reaction of TiF4 with SiH2Cl2 to form Ti(SiHCl2)F3 and HF in the gas phase by transition-state theory with Eckart tunneling on ωB97M-V//ωB97X-D3(BJ) (remark: not checked against measurements) -> log10(k∞/cm³ molecule⁻¹ s⁻¹) at 100 °C -44.5, log10(k∞/cm³ molecule⁻¹ s⁻¹) at 200 °C -38.0, log10(k∞/cm³ molecule⁻¹ s⁻¹) at 300 °C -33.7, log10(k∞/cm³ molecule⁻¹ s⁻¹) at 400 °C -30.7
vapor-phase conversion of Nb(CH3)3Cl2 and BH3 into NbH(CH3)3Cl and BH2Cl by exchange of ligands by ωB97X-D3(BJ) -> Nb–H internuclear separation for the new bond in the first-listed product 1.72 Å, MBO(Nb–H) for the new bond in the first product 0.94, Nb Hirshfeld charge (first product) 0.75 e
α-cristobalite SiO2(101) with 4.9 single silanols per nm², reaction O-Hf(C5H5)(NMe2)2* + NH3 → O-Hf(NH2)(NMe2)2* + CpH (co-reactant's ligand exchange; following O-H* + HfCp(NMe2)3 → O-Hf(C5H5)(NMe2)2* + HNMe2; the grafted Hf is bonded to one O of the surface), 1.63 nm² cell by rev-vdW-DF2//r2SCAN+rVV10 (remark: not checked against measurements) -> adsorption energy of the reactant before it reacts (negative values mean binding) -0.70 eV, net reaction energy including product desorption, from separated reactants to separated products 0.86 eV, E_rxn at the most stable site found (separated products vs. separated reactants) 0.67 eV, pre-desorption reaction energy, from separated reactants to adsorbed products 0.38 eV, desorption energy of the volatile product 0.48 eV
amorphous In-Zn mixed oxide with a molar In-to-Zn ratio of 1:3, O atom (bonded to 2 In and 2 Zn; 3.20 Å from the defect) at an O vacancy (charge 0; the missing O was bonded to 1 In and 3 Zn; nearest metals Zn at 1.7 Å, In at 1.9 Å, Zn at 2.1 Å, Zn at 2.4 Å and Zn at 3.2 Å) by r2SCAN (remark: such values missed their lab check; a learned potential made the glass; it may ionize in a larger cell) -> ¹⁷O C_Q 1.48 MHz, EFG asymmetry parameter η 0.55
amorphous In-Ga-Zn oxide (In:Ga:Zn = 1:2:1), O atom (bonded to 2 In and 1 Ga; to 2 In and 2 Ga without the defect; 2.52 Å from the defect) at interstitial H (charge -1; as a hydroxyl; nearest metals Ga at 2.4 Å, In at 2.5 Å, Ga at 2.8 Å, Ga at 2.9 Å and In at 3.0 Å) by LAK on r2SCAN geometries (remark: such values missed their lab check; a learned potential made the glass; it may ionize in a larger cell; metals trap two of the electrons, and in HSE06 such forms are almost never as stable as charge +1; includes a lasting rearrangement of the glass) -> ¹⁷O C_Q 4.42 MHz
ordered In0.125Al0.875N (Cm), Ir(Al), ordered-alloy cell, site 4b, N coordination number 4, mean interatomic distance to these N atoms 1.90 Å by HSE06 -> E_ZPL (electron capture, initial charge +1) 2.47 eV, relaxation energy E_rel (electron capture, initial charge +1) 0.69 eV, mean phonon energy Eph for capture of an electron by the +1 charge state 84 meV, HR factor S, lower limit (e⁻ capture, charge state +1) 8.2, classical energy barrier to non-radiative electron capture by the defect in charge state +1 1.15 eV, free-to-bound emission peak (radiative electron capture, initial q = +1) 1.78 eV
nitrogen incorporated in place of oxygen in the amorphous InGaZnO4 network, charge 0, with N bonded to Ga at 1.85 Å, In at 2.10 Å, In at 2.14 Å, In at 2.52 Å by r2SCAN (remark: a learned potential made the glass) -> Bader charge on that N atom -1.24 e
clean ruthenium (0001) surface, HfI4 adsorbed on a full inhibitor layer of (dimethylamino)trimethylsilane (bound by SiMe3(NMe2) → SiC5H14N* + ½ H2; 1.9 per nm²), less one molecule per cell,, supercell area of 1.57 nm² by rev-vdW-DF2//r2SCAN+rVV10 (remark: not checked against measurements) -> adsorption energy for molecular (undissociated) adsorption, negative if favorable -4.32 eV
non-crystalline Al2O3 layer over a non-crystalline InGaZnO4 underlayer, O atom (bonded to 3 Al at 1.77 to 2.00 Å; 2.2 Å from the defect's centre; 5.4 Å into the amorphous Al2O3 from the interface) at an O vacancy (charge +2; 5.1 Å into the amorphous Al2O3 from the interface) in a stack by HSE06 (remark: one small model of the interface; includes a wider rearrangement of the stack) -> O IAO charge (ground state) -0.87 e
bixbyite In2O3 (Ia-3), V(O), charge 0, atom: In with 5 O at 2.12 to 2.24 Å, 2.1 Å from the defect by HSE06 ΔSCF on r2SCAN geometries (remark: such values missed their lab check, which had only other elements; this charge is never the stable one in HSE06; less sure, as charge may have moved towards the hole) -> In 3d XPS chemical shift vs. the equivalent site in the defect-free crystal -0.42 eV, In 3d core-level binding energy shift relative to the average over In sites in the perfect crystal -0.41 eV
substitutional N at the Ni site 0.2 Å below the Al/Ni-terminated NiAl(110) surface, off-site relaxation of N by rev-vdW-DF2 (remark: this method missed its lab check on pure metals) -> formation energy of substitutional N on the Ni site relative to NH3(g) − 3/2 H2(g) and ferromagnetic Ni(s) 1.29 eV, E_seg (vs. equivalent site 4.2 Å deep, negative when this site is preferred) -0.78 eV
amorphous Si3N4 with 4.3 NH2 and 4.3 NH per 100 Å² of surface, reaction [C4H10N]H* + RuO4 → [C4H10N]ORuO2(OH)* at a full inhibitor layer of butylamine (bound by BuNH2 → C4H11N*; 1.7 per nm²), less one molecule per cell,, A = 1.16 nm², P = 10 Pa by transition-state theory on rev-vdW-DF2//r2SCAN+rVV10 (remark: not checked against measurements; a higher saddle may lie on the way; a lower path may exist; an unconfirmed saddle; its edge-sharing tetrahedra may be unusually reactive; one patch of a glass that a learned potential made; the adsorbed precursor is ionized, so this holds only at about one per cell; the slab has a lower form; with estimated vibrations) -> log₁₀ of the net reaction rate per surface site (s⁻¹) at 150 °C, side reactions ignored -1.5, log₁₀ of the net reaction rate per surface site (s⁻¹) at 250 °C, side reactions ignored -1.3, log₁₀ of the net reaction rate per surface site (s⁻¹) at 350 °C, side reactions ignored -1.1
O vacancy near the interface of SiO2 on Si0.5Ge0.5(001) at the in-plane lattice constant of Si, distance to interface 1 = 2.7 Å, in a-SiO2, Si coordination number 2 by HSE06 (remark: one site in one model; one charge is only metastable; this method missed its lab check; includes rebonding) -> ΔQ (+1/0) 12.2 amu^½ Å
RuAl (Pm-3m), large monolayer island on the Al-ended (100) surface, unreconstructed surface, 2D Wulff shape from step edges parallel to [010] and [011], T = 0 K by PBEsol (remark: the same calculation in r2SCAN+rVV10 missed its lab check) -> maximum-to-minimum width ratio of the island 1.10, proportion of the island's total edge length in steps running along [010] 45 %, proportion of the island's total edge length in steps running along [011] 55 %
H-terminated Ge(001)-(2×1) except at the reaction site, reaction SbH3(g) → SbH2* + H* (dissociative adsorption) at the two atoms of one dimer (bare Ge and bare Ge), surface supercell of 2.56 nm² by r2SCAN+rVV10 (remark: not checked against measurements) -> adsorption energy of the reactant before it reacts (negative values mean binding) -0.74 eV, reaction energy ΔE, separated reactants → product -2.12 eV
layered h-AlN (constrained flat) doped with 8.33 cat.% Hf and with C on 8.33% of the anion sites, fully relaxed, single Al44Hf4C4N44 SQS by HSE06 on r2SCAN+rVV10 geometries (remark: this method missed its lab check) -> calculated energy gap (counting any defect levels) 3.5 eV